DFT results

At the r2SCAN+D4 level, θ-CuAl₂ shows an elastic stiffness c33 of 214 GPa, an elastic stiffness c44 of 30.2 GPa and an elastic stiffness c66 of 49.5 GPa.

According to PBE+D3, beta-Ga₂O₃ has an elastic stiffness c33 of 316 GPa, an elastic stiffness c44 of 48.3 GPa and an elastic stiffness c66 of 90.1 GPa.

At the MS2 level, γ-TiAl [P4/mmm] shows an elastic stiffness c33 of 170 GPa, an elastic stiffness c44 of 119 GPa and an elastic stiffness c66 of 50.2 GPa.

According to DFT-LDA, galenobismutite (PbBi₂S₄) has an elastic stiffness c33 of 95.6 GPa, an elastic stiffness c44 of 41.0 GPa and an elastic stiffness c66 of 29.3 GPa.